Compound & Symmetry & Method & Net magnetic moment [μB/atom] \\
\hline
Hf12Ti35Ru & No. 6 & r2SCAN meta-GGA & 0.0 \\
CsSr2LaRu4Ir4Si4As4 & P4/mmm & r2SCAN meta-GGA & 0.0 \\